[optB88-vdW] hexagonal tungsten disilicide, (11-20) slab, t_film = 5.3 Å (remark: doubtful: it includes the strain energy of another functional's geometry): surface energy = 2.1 J/m2